{"formula": "AgC4N3", "sg": "Ima2", "case": "under biaxial strain of +1.6% in the (010) plane, other dimensions fixed", "xc": "LC-ωPBE", "calculated smallest direct gap [eV]": 10.18}